Formula; Space group; Case; Functional; Remark; top zone-centre optical mode [cm-1]
ZnInGaSe2STe; P1, triclinic; -; DFT (r2SCAN); without LO-TO splitting; 320
MgCdSTe; P3m1, trigonal; uniaxial [0001] strain of -0.5%; optPBE-vdW; without LO-TO splitting; 337
FrRb3Br4; Cmmm; -; DFT-PBEsol; without LO-TO splitting; 92
Sc2PBi; P63/mmc, hexagonal; under 0.5 GPa pressure; hybrid DFT (HSE06); without LO-TO splitting; 295